Relaxed structures from a DFT study of Ru(C6H6)(chd) adsorbed on Ru(10-15) precovered with 5.9 O per nm²

They can include metastable forms and reference structures, such as a clean host or a free molecule. Learned potentials proposed many of the starting structures, and made any amorphous part.

A slab (O10Ru100), relaxed in rev-vdW-DF2 with the first 50 atoms held:
110
Lattice="14.2115 0 0 -6.4626 11.9131 0 0 0 25" pbc="T T F"
Ru 7.378 0.919 6
Ru 6.086 3.301 6
Ru 4.793 5.684 6
Ru 3.501 8.067 6
Ru 2.208 10.449 6
Ru 0.273 0.148 6.134
Ru -1.02 2.53 6.134
Ru -2.312 4.913 6.134
Ru -3.605 7.296 6.134
Ru -4.897 9.678 6.134
Ru 4.793 1.058 6.803
Ru 3.501 3.441 6.803
Ru 2.208 5.824 6.803
Ru 0.916 8.206 6.803
Ru -0.377 10.589 6.803
Ru 11.899 0.287 6.937
Ru 10.607 2.67 6.937
Ru 9.314 5.053 6.937
Ru 8.022 7.435 6.937
Ru 6.729 9.818 6.937
Ru 2.208 1.198 7.607
Ru 0.916 3.581 7.607
Ru -0.377 5.963 7.607
Ru -1.669 8.346 7.607
Ru -2.962 10.729 7.607
Ru 9.314 0.427 7.741
Ru 8.022 2.81 7.741
Ru 6.729 5.192 7.741
Ru 5.437 7.575 7.741
Ru 4.144 9.957 7.741
Ru -0.377 1.338 8.411
Ru -1.669 3.72 8.411
Ru -2.962 6.103 8.411
Ru -4.254 8.485 8.411
Ru -5.547 10.868 8.411
Ru 6.729 0.567 8.544
Ru 5.437 2.949 8.544
Ru 4.144 5.332 8.544
Ru 2.852 7.714 8.544
Ru 1.559 10.097 8.544
Ru 11.25 1.477 9.214
Ru 9.957 3.86 9.214
Ru 8.665 6.242 9.214
Ru 7.372 8.625 9.214
Ru 6.08 11.008 9.214
Ru 4.144 0.706 9.348
Ru 2.852 3.089 9.348
Ru 1.559 5.471 9.348
Ru 0.267 7.854 9.348
Ru -1.026 10.237 9.348
Ru 8.692 1.622 10.028
Ru 7.38 4.004 10.019
Ru 6.08 6.389 10.003
Ru 4.805 8.786 10.024
Ru 3.481 11.141 9.974
Ru 1.576 0.851 10.14
Ru 0.279 3.236 10.137
Ru -1.014 5.612 10.121
Ru -2.339 7.987 10.103
Ru -3.591 10.361 10.159
Ru 6.066 1.755 10.808
Ru 4.787 4.142 10.786
Ru 3.486 6.511 10.806
Ru 2.187 8.921 10.818
Ru 0.914 11.268 10.814
Ru 13.199 0.996 10.932
Ru 11.87 3.343 10.923
Ru 10.594 5.734 10.923
Ru 9.287 8.122 10.924
Ru 7.982 10.525 10.925
Ru 3.483 1.872 11.631
Ru 2.174 4.278 11.633
Ru 0.916 6.628 11.6
Ru -1.709 11.437 11.618
Ru 9.275 3.502 11.746
Ru 7.965 5.861 11.739
Ru -0.364 9.056 11.663
Ru 10.618 1.175 11.78
Ru 6.694 8.264 11.755
Ru 5.472 10.645 11.778
Ru -1.682 6.76 12.342
Ru 0.997 2.087 12.367
Ru -0.375 4.48 12.364
Ru -2.979 9.161 12.431
Ru -4.196 11.568 12.374
Ru 7.959 1.298 12.458
Ru 6.708 3.642 12.465
Ru 5.418 6.024 12.462
Ru 4.13 8.348 12.461
Ru 2.784 10.763 12.535
Ru 11.239 4.624 13.11
Ru 9.902 6.774 13.134
Ru 8.619 9.335 13.127
Ru 12.6 2.236 13.159
O 4.42 11.655 13.193
Ru 7.446 11.727 13.15
Ru 4.185 3.813 13.345
O -1.324 8.442 13.332
Ru 1.631 8.651 13.315
Ru 0.383 10.955 13.316
Ru 5.462 1.478 13.362
Ru 2.925 6.153 13.357
O 0.051 1.579 14.032
O -4.036 8.469 14.047
O -1.344 4.035 14.064
O -5.118 11.047 14.066
O 6.107 0.08 14.623
O 2.074 7.439 14.609
O 4.754 2.572 14.715
O 3.446 4.961 14.713
